{"compound": "H2PO4⁻-assisted hydrolysis of the Si–N bond in Si(OH)3-NH2 (a silicon nitride cluster model) in aqueous solution", "system": "associative pathway, 3 additional explicit waters, etchant concentration 1 mol/L", "method": "r²SCAN-D4/SMD//B3LYP-D4", "remark": "this method missed its lab check", "Gibbs free energy of association of the separated reactants into the reactant complex at 25 °C [kJ mol⁻¹]": -2.9, "relative Gibbs free energy of TS1 (Si-O bond forming and 2 H transfers, 25 °C, separated reactants set to zero) [kJ mol⁻¹]": 7.2, "ΔG of the adduct intermediate with respect to the separate reactants at 25 °C [kJ mol⁻¹]": -18.8, "Gibbs energy at 25 °C of the second transition state, where the silicon–nitrogen bond breaks, referenced to infinitely separated reactants [kJ mol⁻¹]": -4.1, "Gibbs free energy of the product complex relative to the separated reactants at 25 °C [kJ mol⁻¹]": -69.0}
{"compound": "vapor-phase ligand metathesis of NbI5 with SiH2Cl2 giving NbClI4 and SiH2ClI", "method": "transition-state theory with Eckart tunneling on r²SCAN-D4//ωB97X-D3(BJ)", "remark": "not checked against measurements", "decadic logarithm of the reaction rate constant in cm³ per molecule per second at 100 °C in the high-pressure limit": -26.9, "decadic logarithm of the reaction rate constant in cm³ per molecule per second at 200 °C in the high-pressure limit": -24.5, "decadic logarithm of the reaction rate constant in cm³ per molecule per second at 300 °C in the high-pressure limit": -22.9, "decadic logarithm of the reaction rate constant in cm³ per molecule per second at 400 °C in the high-pressure limit": -21.7}
{"compound": "gas-phase dissociative electron attachment e⁻ + SiEtF2 → SiEtF + F⁻", "method": "B2GP-PLYP-D3(BJ)//ωB97X-D3(BJ)", "remark": "not checked against measurements", "thermodynamic threshold (T = 0 K) [eV]": 1.88}
{"compound": "Y2Ni2In", "space_group": "P4/mbm", "system": "r2SCAN structure", "method": "r²SCAN with spin–orbit coupling + Boltzmann transport with a constant mean free path", "remark": "the same calculation in r2SCAN missed its lab check; a component's sign depends on the scattering that is assumed", "normal Hall coefficient at 295 K (low field along a, negative for n-type conduction) [×10⁻¹⁰ m³/C]": 0.619, "low-field ordinary R_H (295 K, H ∥ c) [×10⁻¹⁰ m³/C]": -2.61, "ordinary ⟨R_H⟩ (295 K, B → 0, orientation average) [×10⁻¹⁰ m³/C]": -0.456}
{"compound": "reaction Mo(cyclo[CCHCHCHCHCH])(C6H6)* → Mo(C6H6)* + cyclo[CCHCHCHCHCH]* on Si-terminated hexagonal MoSi2(10-11)", "method": "rev-vdW-DF2", "remark": "this method puts whole depositions too far uphill", "surface reaction energy ΔE, each adsorbate in its own cell [eV]": -0.73}
{"compound": "AlN(10-10) with 1 ML of NH2 on Al and 1 ML of H on N (1 ML = one per top-layer atom of that element)", "system": "surface N atom (bonded to H and Al, and to Hf of the adsorbate; accepting an H bond from N; level with the adsorbate-free surface's top heavy atom) beside the adsorbed product of the step N-H* + Hf(NMe2)4 → N-Hf(NMe2)3* + HNMe2, surface coverage 1.08 nm⁻²", "method": "r²SCAN on r²SCAN+rVV10 geometries", "remark": "the product may have lower forms", "net Bader charge of the nitrogen atom in the ground state [e]": -1.77, "Bader charge on N in the core-hole state, including the charge of the hole [e]": -1.43}
{"compound": "a-InGaZnO4", "system": "O atom (bonded to 1 In, 2 Ga and 1 Zn; 3.67 Å from the defect) at an O vacancy holding two H (charge 0; as two H on metals; the missing O was bonded to 2 Ga and 1 Zn; nearest metals Ga at 1.9 Å, Zn at 2.1 Å, Ga at 2.5 Å, Ga at 3.1 Å and Zn at 3.4 Å)", "method": "DFT (r2SCAN)", "remark": "not checked against measurements; a learned potential made the glass; with the core hole its sign may differ", "initial-state O 1s core-level binding energy shift relative to the O average in the defect-free film [eV]": -0.08, "defect-induced initial-state shift in the O 1s binding energy of the same atom [eV]": -0.31}
{"compound": "Ni5Al3", "space_group": "Cmmm", "system": "(111) top surface, current in that plane and perpendicular to [1-10], single crystal with fully diffuse surfaces, with the a axis shorter than b", "method": "r²SCAN + a Boltzmann size-effect model", "remark": "not checked against measurements; its bulk resistivity comes from a calculation that missed its lab check", "electrical resistivity at T = 295 K for a square cross-section interconnect line with 5 nm width [μΩ-cm]": 39.0, "electrical resistivity at T = 295 K for a square cross-section interconnect line with 10 nm width [μΩ-cm]": 25.8, "electrical resistivity at T = 295 K for a square cross-section interconnect line with 20 nm width [μΩ-cm]": 19.1}
{"compound": "gaseous NiBr", "system": "name: nickel monobromide", "method": "binary-encounter-Bethe (BEB) theory on Hartree-Fock orbitals with an ωB97M-V threshold", "remark": "not checked against measurements; Hartree-Fock's electronic state may differ from DFT's", "peak electron-impact total ionization cross section (TICS) [Å²]": 7.90, "incident electron energy at maximum ionization cross section [eV]": 72}
{"compound": "single Mo adatom on monolayer h-BN", "method": "rev-vdW-DF2", "remark": "the same calculation in r2SCAN+rVV10 missed its lab check on barriers", "ΔE_hop, easy direction [eV]": 0.001}
{"compound": "amorphous WO3 surface bearing 4.1 OH groups per square nanometer, a model of the native oxide on W metal", "system": "reaction [C4H9S]* + MoO2Cl2 → Cl* + [C4H9S]MoO2Cl at a full inhibitor layer of butanethiol (bound by BuSH + OH* → C4H9S* + H2O; 4.1 per nm²), less one molecule per cell,, 1.46 nm² surface unit cell, gas-phase pressure of 10 Pa", "method": "transition-state theory on rev-vdW-DF2//r²SCAN+rVV10", "remark": "not checked against measurements; from a constrained structure, not a true saddle; in the adsorbed product the ligand only bridges to the surface; one patch of a glass that a learned potential made; other bonds change too; the separated products may be too high; with estimated vibrations", "log10 of the site-normalised net rate (s⁻¹) at 250 °C, parallel reactions not considered": -5.5, "log10 of the site-normalised net rate (s⁻¹) at 400 °C, parallel reactions not considered": -4.5, "log10 of the site-normalised net rate (s⁻¹) at 550 °C, parallel reactions not considered": -3.8}
{"compound": "F-atom loss on electron ionization of gaseous CHF2Br (products: CHFBr⁺ + F + 2 e⁻)", "method": "ωB97M-V//ωB97X-D3(BJ)", "thermodynamic threshold (T = 0 K) [eV]": 13.30}
{"compound": "bare TiN(100) surface", "system": "tricarbonyl(trimethylenemethane)ruthenium adsorbed on a full inhibitor layer of methanethiol (bound by MeSH → CH3S* + ½ H2; 6.2 per nm²), 1.78 nm² surface unit cell, gas-phase pressure of 10 Pa", "method": "transition-state theory on r²SCAN+rVV10", "remark": "not checked against measurements; with estimated vibrations", "log10(equilibrium coverage) of the molecularly adsorbed species at 250 °C, as a fraction of sites and with reactions neglected": -9.9}
{"compound": "clean Ta(110)", "system": "ordered monolayer of the thiol C6H6S (R-SH → RS* + ½ H2, R = phenyl), 3.72 molecules/nm², 2 per cell", "method": "BEEF-vdW on rev-vdW-DF2 geometries", "remark": "not checked against measurements", "work function Φ of the uncoated substrate [eV]": 5.01}
{"compound": "alpha-Al2O3", "space_group": "R-3c", "system": "interstitial H, in the lowest form on its migration path", "method": "hybrid DFT (HSE06)", "remark": "not checked against measurements", "relaxation volume of the defect with charge -1, electron chemical potential at the VBM [Å^3]": 5.2, "ΔV_rel (q = -1, E_F = E_C) [Å^3]": -3.0}
{"compound": "GaP", "space_group": "F-43m", "system": "slip by 1/2[1-10] on (111), in the shuffle set, with 2×10²⁰ free electrons per cm³", "method": "PBEsol on r²SCAN geometries", "remark": "not checked against measurements", "unstable stacking energy, atoms relaxed only perpendicular to the fault plane [mJ/m²]": 1313}
{"compound": "ferroelectric TaLiO3", "system": "As substituting for Ta (As(Ta))", "method": "DD-RSH-CAM", "remark": "a further charge may be stable", "highest stable defect charge state [e]": 1, "minimum stable charge state [e]": -2}
{"compound": "gas-phase reaction BMe3 + H2O → BMe2(OH) + CH4", "method": "ωB97M(2)//PBE0-D3(BJ)", "reaction enthalpy at 298 K [kJ mol⁻¹]": -136.9}
{"compound": "BuOH adsorbed on bare Cu2O(111)", "system": "coverage 0.81 per nm², intact", "method": "r²SCAN+rVV10", "surface preparation energy (distortion to the adsorption geometry) [eV]": 0.42, "E_def(adsorbate) [eV]": 0.05, "interaction energy of the deformed adsorbate and surface [eV]": -1.98, "nonlocal dispersion contribution to the adsorption energy [eV]": -0.38}
{"compound": "bare CoO(100) surface", "system": "reaction Co(HCOO)* + HCOOH(g) → Co(HCOO)2* + H* (on O) at a top Co atom (originally bonded to 5 O), 1.42 nm² surface cell", "method": "rev-vdW-DF2//r²SCAN+rVV10", "remark": "not checked against measurements; a structure isn't fully relaxed; its electronic state is in doubt", "ligand-uptake reaction energy [eV]": -1.73}
{"compound": "Si0.5Ge0.5(100)-(2×1), with one H on each dimer atom", "system": "reaction Si-H* + SiH(NMe2)3 → Si-SiH(NMe2)2* + HNMe2 (ligand exchange on a hydrogen-ended surface), 1.22 nm² cell", "method": "RPBE//r²SCAN+rVV10", "remark": "not checked against measurements; one random arrangement of the alloy", "E_ads before reaction (negative = bound) [eV]": 0.42, "energy change on going from the separated reactants to the separated products [eV]": 0.69, "E(adsorbed products) − E(separated reactants), before desorption [eV]": 1.50}
{"compound": "Si(CH3)2(OC(CH3)(CHC(CH3)(O)))* dissociation to CH3* + Si(CH3)(OC(CH3)(CHC(CH3)(O)))* on the (0001) facet of cobalt", "method": "optB88-vdW//rev-vdW-DF2", "remark": "the same calculation in rev-vdW-DF2 missed its lab check", "activation energy (E_a) relative to the adsorbed reactant state [eV]": 0.66}
{"compound": "Si(100)-(2×1), with one H on each dimer atom", "system": "reaction Si-H* + Hf(NEtMe)4 → Si-Hf(NEtMe)3* + HNEtMe (Hf(NEtMe)4 = tetrakis(ethylmethylamido)hafnium), 1.18 nm² cell, gas at 10 Pa", "method": "transition-state theory on r²SCAN+rVV10", "remark": "this method missed its lab check on sticking probabilities; crowded by its periodic images", "Arrhenius activation energy of the reaction from the adsorbed state at 250 °C [eV]": 0.56, "log10 of the forward prefactor in s⁻¹ at 250 °C, with the adsorbed state as the initial state": 12.8, "log10 of the forward rate constant from the adsorbed state (s⁻¹) at 250 °C": 7.4, "log10 γ (γ = reaction probability per collision) at 250 °C": -6.8}
{"compound": "intermediate in the aqueous cleavage of the Si-H bond of SiH(SiH3)2-H (a cluster model of silicon) by HF with acetic acid", "system": "3 further explicit waters, etchant at 1 mol/L, its parts already together, associative path; at this point: adduct", "method": "B3LYP-D4/C-PCM", "length of the Si–H bond to the leaving group [Å]": 1.592, "Si-F bond length (entering group) [Å]": 1.908, "entering group–reaction centre–leaving group bond angle [°]": 178}
{"compound": "isolated neutral Kr–Ta diatomic system", "system": "lowest-energy electronic solution found", "method": "scalar-relativistic r²SCAN", "energy gap between the two lowest electronic configurations found at 0.9 Å [eV]": 0.94, "energy gap between the two lowest electronic configurations found at 1 Å [eV]": 0.07, "energy gap between the two lowest electronic configurations found at 1.2 Å [eV]": 0.98, "energy gap between the two lowest electronic configurations found at 1.3 Å [eV]": 0.35, "energy gap between the two lowest electronic configurations found at 1.4 Å [eV]": 0.16, "energy gap between the two lowest electronic configurations found at 1.5 Å [eV]": 0.56}
{"compound": "gaseous BHCl⁻", "system": "singlet, anion of: chlorohydridoboron", "method": "ωB97X-D3(BJ)", "harmonic vibrational frequency of mode 1 of 3 (ascending order) [cm⁻¹]": 508, "harmonic vibrational frequency of mode 2 of 3 (ascending order) [cm⁻¹]": 1009, "harmonic vibrational frequency of mode 3 of 3 (ascending order) [cm⁻¹]": 2238}
{"compound": "perovskite SrTiO3 supercell of 8 formula units with 1 Ti replaced by Y and another 1 by Nb", "system": "minimum-energy configuration among those sampled, fully optimized, P1 symmetry, a ≤ b ≤ c in pseudocubic notation", "method": "r²SCAN+rVV10", "remark": "not checked against measurements; the cell is polar, so this may be a frozen ferroelectric's response; omits the quantum motion that keeps real SrTiO3 non-polar; includes local shifts around the defects", "ionic polarisation using formal charges [μC/cm2]": 22.4}
{"compound": "HCN(a) → CH(a) + N(a) on the Ir(111) facet", "method": "harmonic transition-state theory on r²SCAN+rVV10//rev-vdW-DF2", "remark": "the same calculation in rev-vdW-DF2 missed its lab check on barriers", "decadic logarithm of the forward rate coefficient in s⁻¹ at 200 °C": 4.3, "decadic logarithm of the forward rate coefficient in s⁻¹ at 300 °C": 5.8, "decadic logarithm of the forward rate coefficient in s⁻¹ at 400 °C": 6.9, "lg(k_rev/s⁻¹) at 300 °C, site-normalised, unit coverages": -2.8, "log10 of the reaction probability per incident gas molecule at 300 °C": 0.0}
{"compound": "the reaction SiCl3N(CH3)2* → SiCl2N(CH3)2* + Cl* on Ni-terminated δ-Ni2Si(100) (axes b < a < c)", "method": "harmonic transition-state theory on RPBE//rev-vdW-DF2", "decadic logarithm of the forward rate coefficient in s⁻¹ at 200 °C": 7.9, "decadic logarithm of the forward rate coefficient in s⁻¹ at 300 °C": 8.6, "decadic logarithm of the forward rate coefficient in s⁻¹ at 400 °C": 9.2, "lg(k_rev/s⁻¹) at 300 °C, site-normalised, unit coverages": -0.3, "log10 of the reaction probability per incident gas molecule at 300 °C": -11.1}
{"compound": "cubic AlP", "system": "O substituting for P (O(P)), charge state +1, off-center O, free-carrier scattering neglected, defect concentration 1×10²⁰ cm⁻³", "method": "HSE06 (partly with r²SCAN force constants) + T-matrix and Boltzmann transport", "remark": "the same calculation in r2SCAN missed its lab check on dopants that give free carriers", "lattice thermal conductivity κ_L at 300 K in the mass-only approximation for defect scattering [W/(m K)]": 94.6}
{"compound": "reaction Co(CH3C(O)CHC(CH2)O)* → Co* + CH3C(O)CHC(CH2)O* on Al/Co-terminated CoAl(110)", "method": "r²SCAN+rVV10//rev-vdW-DF2", "remark": "the same calculation in rev-vdW-DF2 missed its lab check; the energy of spin polarization is rev-vdW-DF2's; the saddle has no imaginary mode on a rigid slab; the program warned about an electronic state; may be too high, as its change with spin is borrowed; the slab's lower magnetic state isn't used", "activation energy (E_a) relative to the adsorbed reactant state [eV]": 0.52}
{"compound": "gaseous MoCp2(NH2)", "system": "name: amidobis(cyclopentadienyl)molybdenum", "method": "binary-encounter-Bethe (BEB) theory on Hartree-Fock orbitals with an ωB97M-V threshold", "remark": "not checked against measurements; Hartree-Fock's electronic state may differ from DFT's", "peak electron-impact total ionization cross section (TICS) [Å²]": 30.4, "incident electron energy at maximum ionization cross section [eV]": 72}